DFT results

Compound, Space group, Case, Functional, "S (600 K, doping 1e+18 cm⁻³) [μV/K]", "S (600 K, doping 1e+19 cm⁻³) [μV/K]", "S (600 K, doping 1e+20 cm⁻³) [μV/K]", "S (600 K, doping 1e+21 cm⁻³) [μV/K]"
tetragonal AgBSe2, No. 122, negative charge carriers (e⁻), r2SCAN+SOC, -486, -292, -130, -94